DFT results

ZrTiMoCo in P4mm by PET-OMat-S (machine-learned potential) → G_VRH 42.38 GPa, modulus of elasticity (Hill average) 116.5 GPa, C11 228.9 GPa, C12 139.5 GPa, C13 98.92 GPa, C33 252.9 GPa
C42H24N16O2 in P-1 by rVV10 → G_VRH 5.90 GPa, modulus of elasticity (Hill average) 15.80 GPa, Voigt-Reuss-Hill Poisson ratio ν_VRH 0.339